Calculated properties

tetragonal Pb3CdSSe3 (#99), +0.5% biaxial strain parallel to (001)
functional: PBEsol
volume: 26.4 Å³/atom

orthorhombic Zr3GeP (#63)
functional: r2SCAN
density: 6.236 g/cm³
mean distance to the nearest neighbour: 2.562 Å
lattice constant a: 3.740 Å
lattice constant b: 11.46 Å
lattice constant c: 9.376 Å
mean distance from the P site to its 6 nearest neighbours: 2.530 Å

Pb2Ge5SeTe6 (R3m)
functional: r2SCAN
calculated band gap: 0.56 eV

orthorhombic CsRbLi2Br4 (#44), applied [100]–[010] shear of +1.2%
functional: vdW-DF-C09
energy relative to the unstrained cell: 0.058 meV/atom
shear stress: 0.051 GPa

ZrPdAuTl (F-43m)
functional: HSE06
density of states within about 0.2 eV of the Fermi level: 0.302 states/eV per atom
mean Fermi velocity: 8.270 10⁵ m/s

RhPtAgAl (F-43m), at 5 GPa
functional: PBEsol+DMFT
largest lasting moment of a d shell in the paramagnet: 0.108 μB
largest instantaneous moment of a d shell: 1.167 μB
mass enhancement of the quasiparticles: 1.107

r-TiAl2, under 5 GPa
functional: r2SCAN
density of states within about 0.4 eV of the Fermi level: 0.399 states/eV per atom

hexagonal Hf4SnC2As (#187)
functional: rMGGAC
density of states within about 0.2 eV of the Fermi level: 0.238 states/eV per atom

CrNb3C2N2 (P3m1)
functional: PBEsol
volume: 10.2 Å³/atom

TbPd4Au (F-43m)
functional: SevenNet-0 (machine-learned potential)
volume: 17.9 Å³/atom

orthorhombic MgRh4Al3 (#65)
functional: r2SCAN
density of states within about 0.4 eV of the Fermi level: 0.184 states/eV per atom
energy relative to the P4/mmm order: 0.378 meV/atom

trigonal GeSb4Se7 (#164)
functional: LDA
calculated band gap: 0.00 eV